compound, symmetry, method, result
Ti₂VPdN, P4/mmm, r²SCAN, CIELAB lightness 80; colour parameter a* -2; CIELAB b* 2; C*ab 3
Ru₂Be₃, P4/mbm, r²SCAN, average Bader volume of Ru 21.7 Å³; average Bader volume of Be 2.1 Å³
Fe₆O₅F₇, P1, r2SCAN+U, Fe 3d electron count per atom (filled states) 5.7; centroid of the occupied Fe 3d PDOS (E_VBM = 0) -6.20 eV; O 2p electron count per atom (filled states) 5.2; centroid of the occupied O 2p PDOS (E_VBM = 0) -3.37 eV; F 2p electron count per atom (filled states) 5.7; centroid of the occupied F 2p PDOS (E_VBM = 0) -5.76 eV
SrCuNpSe₄, P2₁/m, r²SCAN, net magnetization 0.5 μB/atom
Hf3CSb, Cmcm, r²SCAN, theoretical bandgap energy 0.0 eV
Au₂RhIn, P4/mmm, r²SCAN, ε2^inter(0.5 eV) 25; ε2^inter(0.75 eV) 21; ε2^inter(1 eV) 28; ε2^inter(1.25 eV) 27; ε2^inter(1.5 eV) 22; ε2^inter(2 eV) 16
Li₄AgCrCl₈, Cmmm, r2SCAN+U, net magnetization 0.2 μB/atom
PrH₂ (praseodymium dihydride), Fm-3m, r²SCAN, R(450 nm) 29 %; R(550 nm) 27 %; R(633 nm) 21 %; R(650 nm) 20 %
MgAgGa₃, P2₁/m, r²SCAN, unscreened Drude plasma frequency ħω_p 6.20 eV; lowest unscreened intraband plasma energy over electric-field directions 5.62 eV; lowest-energy plasmon 12.75 eV; Q_LSP (−ε′/ε″) at 633 nm 0.74; solar absorptance of an opaque sample 23 %; daylight transmission at 10 nm thickness 12 %
Rb₂PuHCl₆, P-1, r2SCAN+rVV10, magnetization 0.20 T
MgGaSn, P-1, r²SCAN, nearest-neighbour Ga–Ga distance 2.69 Å; first-neighbor distance r(Ga–Sn) 2.82 Å; first-neighbor distance r(Mg–Ga) 2.82 Å
PdPtAg14, Amm2, r²SCAN, Pd 4d electron count per atom (filled states) 9.5; centroid of the occupied Pd 4d PDOS (EF = 0) -2.14 eV; Pt 5d electron count per atom (filled states) 9.3; centroid of the occupied Pt 5d PDOS (EF = 0) -2.29 eV; Ag 4d electron count per atom (filled states) 9.9; centroid of the occupied Ag 4d PDOS (EF = 0) -4.69 eV
Ni4Cu3Ge, Pmma, r²SCAN, main component Vzz of the EFG tensor at Ge -3.13 ×10²¹ V/m²; η of the EFG at Ge 0.18; magnitude of the Ge quadrupole coupling constant 14.8 MHz; highest ν_NQR(Ge) 2.47 MHz
CaAuZnSi2, I-4m2, r²SCAN, reflection dip wavelength λ_dip 620 nm; dip reflectivity R_dip 43 %
MgCu₂In₂, P-3m1, r²SCAN, "Drude plasma energy ħΩ_p 5.81 eV; Fermi-surface rms average of vF 11.6 ×10⁵ m/s; interconnect figure of merit ρλ 17.3 ×10⁻¹⁶ Ω m²; smallest principal plasma frequency 5.60 eV; ωp,max 6.21 eV; best-axis ρλ 15.4 ×10⁻¹⁶ Ω m²"
Sc₂Ni₃RhSi₄, P-4m2, r²SCAN, atomic volume 14 Å3/atom